| Formula | Space group | Case | Method | Remark | Result | experiment |
|---|---|---|---|---|---|---|
| trigonal MgCd<sub>2</sub>S<sub>3</sub> (magnesium cadmium sulfide) | P3m1 | +3.6% (0001) biaxial strain | GGA-PBEsol | - | calculated minimum direct band gap 1.300 eV | - |
| monoclinic Li<sub>2</sub>CdSiSe<sub>2</sub>STe | Cm | +2.4% (001) biaxial strain | GGA-PBEsol | - | calculated minimum direct band gap 1.615 eV | - |
| LiHfRhSi | F-43m | - | HSE | - | calculated minimum direct band gap 2.605 eV | - |
| CrVO4-type indium(III) phosphate | - | - | QSGW | - | calculated minimum direct band gap 6.973 eV | - |
| rhombohedral Al<sub>6</sub>Si<sub>5</sub> (aluminum silicide) | R-3c | -1.6% (0001) biaxial strain | HSE | - | calculated minimum direct band gap 1.300 eV; energy difference ΔE with respect to the unstrained lattice 5.368 meV per atom; average in-plane stress (tensile positive) -2.847 GPa | - |
| orthorhombic GaAlB<sub>2</sub>N<sub>4</sub> | Amm2 | -1.5% (001) biaxial strain | HSE | - | calculated minimum direct band gap 4.634 eV; energy difference ΔE with respect to the unstrained lattice 6.333 meV per atom; average in-plane stress (tensile positive) -8.181 GPa | - |
| tetragonal LuScAs<sub>2</sub>O<sub>8</sub> | I-4m2 | shear strain of +3% between the [001] and [100] directions | HSE | - | calculated minimum direct band gap 5.939 eV | - |
| monoclinic Cd<sub>3</sub>ZnSe<sub>3</sub>Te | Pm | - | HISS | - | calculated minimum direct band gap 1.962 eV | - |
| orthorhombic CdHg<sub>2</sub>SSe<sub>2</sub> | Cmc2<sub>1</sub> | - | HSE | - | calculated minimum direct band gap 0.639 eV | - |
| cubic SiC<sub>2</sub>N<sub>4</sub> | Pn-3m | under 1 GPa pressure | HSE | - | calculated minimum direct band gap 5.578 eV | - |
| pyrite-type SiN<sub>2</sub> | - | - | DD-RSH-CAM | - | calculated minimum direct band gap 8.287 eV | - |
| B1 magnesium selenide | - | +1.2% uniaxial deformation along [001] | HSE | - | calculated minimum direct band gap 3.426 eV | unstrained MgSe (zinc blende, F-43m): band gap 4.05 eV (300 K) |
| monoclinic W<sub>4</sub>SeTe<sub>7</sub> | Cm | - | evGW@r2SCAN | - | calculated minimum direct band gap 1.463 eV | - |
| rhombohedral HgZn<sub>3</sub>S<sub>3</sub>Te | R3m | -1.6% uniaxial deformation along [1-100] | r²SCAN | doubtful: the gap is so narrow that the bands may be crossed or inverted | calculated minimum direct band gap 0.187 eV | - |
| trigonal Ca<sub>2</sub>Al<sub>2</sub>Se<sub>5</sub> (calcium aluminum selenide) | P-3m1 | +1.5% (0001) biaxial strain | DFT-LDA | - | calculated minimum direct band gap 0.594 eV | - |
| orthorhombic Mg<sub>7</sub>CdO<sub>8</sub> (magnesium cadmium oxide) | Pmmm | - | HSE | - | calculated minimum direct band gap 5.224 eV | - |
| Mg2TiGeSe6 | R3 | - | HSE | - | calculated minimum direct band gap 0.600 eV | - |
| orthorhombic Al<sub>4</sub>P<sub>2</sub>AsSb | Pmm2 | under 1.5 GPa pressure | GGA-PBEsol | - | calculated minimum direct band gap 0.561 eV | - |
| CdGa4P4Se | R3m | - | GGA-PBEsol | - | calculated minimum direct band gap 1.194 eV | - |
| tetragonal NaGaI<sub>4</sub> (sodium gallium iodide) | I-4 | - | evGW0@r2SCAN | - | calculated minimum direct band gap 5.857 eV | - |
| tetragonal AgCu<sub>2</sub>AsSe<sub>4</sub> | I-42m | - | HSE | doubtful | calculated minimum direct band gap 0.383 eV | - |
| trigonal GaAl<sub>2</sub>P<sub>2</sub>As | P3m1 | +2.25% biaxial strain in (0001), no Poisson relaxation | HSE | - | calculated minimum direct band gap 2.147 eV | - |
| GaAlN2 | R3m | +1% biaxial strain in the (0001) plane | HSE | - | calculated minimum direct band gap 3.921 eV | - |
| rhombohedral InGaPAs | R3m | -4.5% biaxial strain in (0001), no Poisson relaxation | TPSS | - | calculated minimum direct band gap 0.385 eV | - |